formula & space group & functional & remark & result \\
\hline
Sr₅(BO₃)₃Br & C222₁ & DFT-r2SCAN & - & B 2p PDOS per atom integrated over occupied states 1.0; occupied B 2p band center relative to the valence band maximum -3.99 eV; O 2p PDOS per atom integrated over occupied states 5.1; occupied O 2p band center relative to the valence band maximum -2.34 eV; Br 4p PDOS per atom integrated over occupied states 5.7; occupied Br 4p band center relative to the valence band maximum -2.20 eV \\
La₆CoPdPt₂ & R3 & DFT-r2SCAN & - & electric field gradient V_zz at Co -2.51 ×10²¹ V/m²; EFG asymmetry parameter η at the Co site 0.00; size of the Co NMR quadrupolar coupling C_Q 25.5 MHz; max. NQR freq. (Co) 5.47 MHz; electric field gradient V_zz at Pd -6.56 ×10²¹ V/m²; EFG asymmetry parameter η at the Pd site 0.00 \\
α-BiBr & - & r²SCAN+rVV10 shifted to the HSE06 gap & - & static index of refraction (electronic only) 2.96; electronic dielectric constant 8.78; index of refraction at 589 nm 3.28; static electronic birefringence 0.217; 589 nm birefringence 0.514; direct-transition absorption onset at α = 1 × 10⁴ cm⁻¹ 1.13 eV \\
SrRuF₆ & P1̄ & DFT-r2SCAN & - & Pugh's ratio B/G 2.00; longitudinal speed of sound 4.18 km/s; transverse wave speed c_T 2.29 km/s; average sound velocity 2.55 km/s; θ_D 325 K; glass limit of κ_lat 0.89 W m-1 K-1 \\
Ag₃Se₂ & P4̄2₁m & DFT-r2SCAN & - & atomic volume 23.0 A^3/atom \\
Ba₂Y₃Si₂O₈F₅ & Pba2 & DFT-r2SCAN & - & electron effective mass m_e* along the a direction 0.57 m_e; electron effective mass along c 0.57 m_e; electron effective mass along [010] 0.63 m_e \\
MgMn₆Sn₆ & P6/mmm & DFT-r2SCAN & - & Mn 3d PDOS per atom integrated over occupied states 5.7; occupied Mn 3d band center relative to the Fermi level -2.88 eV; Sn 5s PDOS per atom integrated over occupied states 1.6; occupied Sn 5s band center relative to the Fermi level -7.73 eV; Sn 5p PDOS per atom integrated over occupied states 3.1; occupied Sn 5p band center relative to the Fermi level -3.35 eV \\
La₅Rh₃Al₂ & I2₁3 & DFT-r2SCAN & - & formation energy -0.72 eV per atom \\
LiCa₂AtO₆ & R3̄ & DFT-r2SCAN & - & formation energy -1.81 eV per atom \\
K₄BiSc₃O₈ & R3̄m & r²SCAN shifted to the HSE06 gap & - & static index of refraction (electronic only) 1.98; electronic dielectric constant 3.93; index of refraction at 589 nm 2.04; static electronic birefringence 0.118; 589 nm birefringence 0.125; Abbe number 25 \\
CsAgF3 & I4/mcm & r²SCAN shifted to the HSE06 gap & - & static index of refraction (electronic only) 2.24; electronic dielectric constant 5.01; index of refraction at 589 nm 2.98; static electronic birefringence 0.609; 589 nm birefringence 1.468; direct-transition absorption onset at α = 1 × 10⁴ cm⁻¹ 2.11 eV \\
IrCuZn & P3m1 & DFT-r2SCAN & - & Cu–Zn nearest-neighbor distance 2.54 angstrom; Ir–Zn nearest-neighbor distance 2.63 angstrom \\
RbInO & C2/m & r²SCAN+rVV10 & - & electron effective mass at 12° from [101̄] 0.36 m_e; electron effective mass at 29° from [101] 0.45 m_e; electron effective mass along [010] 0.57 m_e \\
Zr₂IrAl₃ & P6₃/mmc & DFT-r2SCAN & - & ħω_p (intraband, unscreened) 3.15 eV; minimum Drude plasma frequency over polarization directions 2.21 eV; lowest bulk plasmon energy 18.11 eV; fraction of incident sunlight absorbed by an opaque specimen 46 %; daylight transmission at 10 nm thickness 25 %; hyperbolic bandwidth 0.00 eV \\
Fe6Ge2C & P4/mmm & DFT-r2SCAN & - & ħω_p (intraband, unscreened) 2.85 eV; minimum Drude plasma frequency over polarization directions 2.03 eV; lowest bulk plasmon energy 18.20 eV; plasmonic quality factor −ε_1/ε_2 at 633 nm 0.00; fraction of incident sunlight absorbed by an opaque specimen 45 %; daylight transmission at 10 nm thickness 24 % \\
NiIr4ZnGa2 & P4/mmm & DFT-r2SCAN & metallic, and in good metals electrons carry most of the heat & Pugh's ratio B/G 2.33; longitudinal speed of sound 4.99 km/s; transverse wave speed c_T 2.60 km/s; average sound velocity 2.91 km/s; θ_D 365 K; glass limit of κ_lat 1.0 W m-1 K-1 \\